CaTi2Pb2 in P4/nmm, at 8 GPa / PBEsol / relative volume change -10.17 %
TlIn2 in P6/mmm, on the lattice of TlBi2 / revPBE / mean density of states in a window of roughly ±0.2 eV centred on EF 0.567 states/eV per atom / mean magnitude of the group velocity on the Fermi surface 8.596 10⁵ m/s
orthorhombic AgPbSn in Fmmm, No. 69 / PBEsol / heat of formation -0.01 eV atom⁻¹
vacancy-ordered double perovskite Rb2SnBr6 in Fm-3m, No. 225, on the lattice of Cs2SnBr6 / PBEsol / average nearest-neighbor distance ⟨dNN⟩ 2.890 Å / ⟨dNN⟩ (Rb site, 12-fold coordination) 3.822 Å